Within PBE, FeSe(10-10) surface [P6_3mc] (thickness t = 6.8 Å) (remark: not the ground state) is found to have a surface energy of -0.44 J/m^2. Within PBEsol, In2ScAlAs4(11-20) surface [P3m1] (thickness t = 6.3 Å) is found to have a surface energy of 0.63 J/m^2.